Simulation summary

## silicon (Si) [Fd$\bar{3}$m], rhenium on the silicon site at the undissociated 60° dislocation, Burgers vector 1/2⟨110⟩, line along ⟨110⟩, glide plane (111), core structure: glide set, with a 5/7 ring and its core atoms paired along the line, one defect per 15.4 Å of line
HSE06 on r2SCAN geometries results
remark: the same calculation in r2SCAN missed its lab check
binding energy to the dislocation (positive if they attract, charge -1): 1.17 eV
binding energy to the dislocation (positive if they attract, charge 0): 1.16 eV

## (101) surface of α-cristobalite SiO$_{2}$ with 4.9 fluorine atoms per square nanometer, etch step (*O)2SiF2 + CF3(g) → (*O)SiF2• + *OCF3 (CF3• breaking the Si-O back bond, from the O side; once the site has reacted with 1 HF), 1.63 nm² slab model
HSE06-D3(BJ)//r2SCAN+rVV10 results
computed gap of the thin slab with its surface states (before the step): 8.18 eV
highest occupied level of the slab (before the step, relative to vacuum): -10.20 eV
lowest unoccupied level of the slab (before the step, relative to vacuum): -2.02 eV

## Hf$_{0.75}$Zr$_{0.25}$O$_{2}$ (polar orthorhombic Pca2₁) doped with Ba on 3.12% of the cation sublattice and charge-balanced by vacancies on 1.56% of O sites, zero pressure, single Hf$_{23}$Zr$_{8}$BaO$_{63}$ SQS realization, uniform (no nucleation or domain walls) switching through the tetragonal phase
HSE06 on r2SCAN+rVV10 geometries results
remark: not checked against measurements
switching barrier: 67.0 meV per formula unit

## the aqueous cleavage of the Si-H bond of SiH(CH3)2-H (a cluster model of hydrogen-rich SiC or SiCO) by OH⁻, 3 further explicit waters, etchant at 1 mol/L, associative path
r2SCAN-D4/SMD//B3LYP-D4 results
remark: this method missed its lab check; in ωB97M-V/SMD it lies below a neighboring minimum, so is no barrier from that side
Gibbs energy of the third transition state relative to the separated reactants (H transfer, 25 °C): 22.9 kJ/mol

## clean W(110) surface, band of the bend of CH bonded to two C and Ru (mixed with the C-C stretch of CH bonded to two C and Ru; the 3rd highest in wavenumber of 6 such; 2 modes per cell) at the reacting site after the step RuCp2 → Ru(C5H5)* + C5H5*, A$_{cell}$ = 1.1 nm²
r2SCAN+rVV10 results
remark: the product may have lower forms
share of the named motion in the band: 79 %

## initial intermediate of aqueous F⁻ cleavage of the Si-Ge bond in Si(OH)$_{3}$-Ge(GeH$_{3}$)$_{3}$, a cluster model for SiGe, 3 further explicit waters, etchant at 1 mol/L, associative path; at this point: adduct
ωB97M-V/SMD//B3LYP-D4 results
Si-Ge Wiberg bond order (bond to the leaving group): 0.64
intrinsic atomic orbital charge on the central Si: 1.71 e
intrinsic atomic orbital charge on the leaving Ge: -0.30 e
Si-F Wiberg bond order (new bond): 0.47

## O-site N with added F close to the a-SiO$_{2}$/a-InGaZnO$_{4}$ interface, in the amorphous InGaZnO$_{4}$, 3.0 Å away from interface 1
hybrid DFT (HSE06) results
remark: one site in one model; its depth differs with its charge; this method missed its lab check
isotropic N-14 hyperfine coupling of the atom with the most spin (charge state +2): 20.8 MHz

## monoclinic ZrO2 [P21/c], Mg on Zr's site next to N on O's site, charge +2, spin 1/2, on the O site with 3 Zr at a mean 2.09 Å, about C1 symmetry, nucleus: Zr with 7 O at 2.04 to 2.47 Å, 3.54 Å from the atom with the most spin
DD-PBE0 on HSE06 geometries results
remark: the isotropic part lacks core polarization
axial ⁹¹Zr hyperfine coupling b (A∥ = a + 2b): -0.98 MHz

## gas-phase ion-pair formation e⁻ + SiCl2(OtBu) → SiCl2⁻ + OtBu⁺ (rearranged) + e⁻
CCSD(T)//ωB97X-D3(BJ) results
remark: not checked against measurements
thermochemical threshold energy at 0 K: 7.93 eV

## boron phosphide (BP) [F$\bar{4}$3m], decohesion between adjacent (100) planes, complementary P- and B-terminated surfaces, initial interplanar distance 1.13 Å at the cleavage plane
DFT (r2SCAN) results
traction (at a rigid opening of 0.15 Å): 30.9 GPa
traction (at a rigid opening of 0.3 Å): 53.2 GPa
traction (at a rigid opening of 0.45 Å): 67.3 GPa
traction (at a rigid opening of 0.6 Å): 71.5 GPa
traction (at a rigid opening of 0.8 Å): 55.2 GPa
traction (at a rigid opening of 1.05 Å): 42.2 GPa

## removal of O from IrO(chd)* to leave Ir(chd)* on Ir(100), with O adsorbed on the surface, chd: 1,3-cyclohexadiene
r2SCAN+rVV10//rev-vdW-DF2 results
remark: the same calculation in rev-vdW-DF2 missed its lab check
activation barrier from the adsorbed reactant: 0.62 eV

## the reaction SiH2I2* → SiHI2* + H* on Si-terminated PtSi(011) (axes b < a < c) precovered with 10.1 F per nm², 1.58 nm² cell
r2SCAN+rVV10//rev-vdW-DF2 results
remark: the same calculation in rev-vdW-DF2 missed its lab check on clean surfaces' barriers; the surface itself rearranges; the layer rearranges into a lower form than its reference; an adsorbed state may be short-lived; it may split as it lands; the layer has a lower arrangement that the search missed; counts from the reactant's rearranged layer; the top may be too high, as its layer is in a higher form than the reactant's; may include a further rebuilding of the surface
activation barrier from the adsorbed reactant: 0.22 eV

## gaseous V(NH2)2, name: diamidovanadium
binary-encounter-Bethe (BEB) theory on G0W0 levels//ωB97X-D3(BJ) results
remark: not checked against measurements
peak total electron-impact ionization cross section: 10.8 Å²
electron energy at the peak of the ionization cross section: 76 eV

## ZnO(10$\bar{1}$0) (wurtzite), fluorinated, 11.9 F per square nanometre, surface Zn atom (bonded to 2 F and O, and to Cl of the adsorbate; 0.1 Å below the adsorbate-free surface's top heavy atom; one of 2 alike) beside reacted SiHCl3 (split into Cl2HSi (on O) and Cl (on Zn)), coverage = 0.75/nm2
PBEsol ΔSCF on r2SCAN+rVV10 geometries results
remark: its lab check passed, but had no case like this; the surface is metastable, as it has a lower form; its calibration, in a metal, may not carry over; other products may be lower
core-level Zn 2p3/2 binding energy (from the vacuum level of the adsorbate-free surface, calibrated to one measured line): 1028.51 eV

## gas-phase reaction Ti(NH$_{2}$)I$_{3}$ + NH$_{3}$ → Ti(NH$_{2}$)$_{2}$I$_{2}$ + HI
ωB97M-V//ωB97X-D3(BJ) results
Eckart tunneling factor at the highest transition state (100 °C): 1.1
Eckart tunneling factor at the highest transition state (200 °C): 1.1
Eckart tunneling factor at the highest transition state (300 °C): 1.1
Eckart tunneling factor at the highest transition state (400 °C): 1

## ordered In$_{0.75}$Al$_{0.25}$As [P$\bar{4}$3m], Re$_{Al}$ defect, ordered alloy
r2SCAN+rVV10 with HSE06 band edges results
remark: such peaks were too low in GaN
emission peak if radiative (hole capture at charge 0): 0.51 eV